## LiCuIn4AsPS4 (space group Pmn21)
PET-OMat-S (machine-learned potential) results
transverse elastic wave velocity in the polycrystal: 2.311 km/s
Debye temperature from elastic constants: 265.7 K

## IrSnTe₄ (space group C2/m, monoclinic)
PET-MAD-S 1.6 (machine-learned potential) results
average volume per atom: 28.2 A^3/atom

## Ga₅PAs₂Sb₂ (space group Cm, monoclinic)
HISS results
calculated bandgap: 1.28 eV

## CoPt₄Ni₃Si₈ (space group Pm, monoclinic), gold on the platinum site (Au_{Pt}) (site 1 of 4), 1 in 8
optB88-vdW results
density of states within about 0.4 eV of the Fermi energy: 0.273 states/eV per atom

## MgSc₂RuC (space group P4/mmm, tetragonal), neutral vacancy on the scandium sublattice (V_{Sc}), 30-atom cell, from the pure elements
r2SCAN+SOC results
remark: doubtful: it includes the strain energy of another functional's geometry
defect formation energy: 3.04 eV

## BaMoF6 (space group R-3m), (11-20) surface, 11.2 Å film
HSE06 results
magnetic moment per atom: 0.25 μB/atom

## Y₄P₃Se (space group I4/mmm, tetragonal), hafnium on the yttrium site (Hf_{Y}) (next to 5 P and 1 Se), 1 in 16
HSE06 results
substitutional energy: 1.54 eV

## Sr₂LuNbO₆ (space group P2₁/c, monoclinic), neutral vacancy on the strontium sublattice (V_{Sr}), 40-atom cell
r²SCAN results
average outward movement of the atoms coordinating the defect site: 0.210 Å
maximum host-atom displacement: 0.410 Å

## Ba₂MgAu₄Ge₃ (space group P4̄m2, tetragonal), neutral gold antisite on the germanium site (Au_{Ge}) (4-fold site), 30-atom cell
r²SCAN results
density of states within about 0.4 eV of the Fermi energy: 0.465 states/eV per atom

## mercury telluride (HgTe) (space group F4̄3m, cubic)
WC+SOC results
589 nm reflectivity: 37.71 %
index of refraction at 589 nm: 2.944
k at 589 nm: 1.831
index of refraction at 193 nm: 1.412
k at 193 nm: 1.930
observed: refractive index = 3.7

## cobalt distannide (CoSn₂), (100)-oriented film, about 13 Å thick
LDA results
density of states within about 0.2 eV of the Fermi energy: 0.713 states/eV per atom

## GaAl₂P₂Sb (space group Cm, monoclinic), neutral phosphorus antisite on the antimony site (P_{Sb}), 54-atom cell, from the pure elements
HSE06 results
remark: doubtful: it includes the strain energy of another functional's geometry
defect formation energy: -0.76 eV